GeGa2Te4 (space group R-3m); rSCAN; density of states within about 0.2 eV of the Fermi level: 0.424 states/eV per atom